First-principles data

Formula; Symmetry; System; Theory; Surface energy [J/m2]
Hf4ZrC5; I4/m; (310) surface; r2SCAN; 1.84
CaLaZn10(20-21) surface; P6/mmm, hexagonal; -; r2SCAN; 1.09